crystal; symmetry; system; method; result
HfNi2Te3; C2/m; -; r²SCAN+rVV10; density of states N(E) averaged over approximately EF ± 0.4 eV 0.759 states/eV per atom
ordered HfSnS3.5Se0.5; P3m1; Sn-site In (next to 6 S), 1/6 substitution; r²SCAN+D3(BJ); energy of substitution 0.78 eV